Calculated properties

Q: What does DFT (r2SCAN) give for RbTaF₃ [Pm3̄m, No. 221] (remark: doubtful: the cells may be in different spin or electronic states, so their differences needn't come from the stated change)?
A: The maximum phonon frequency at Γ (simulation cell) is 440.2 1/cm.

Task: estimate the PET-OMat-S (machine-learned potential) result for LiLaTe₂ [P3̄m1, No. 164].
Answer: bulk modulus 28 GPa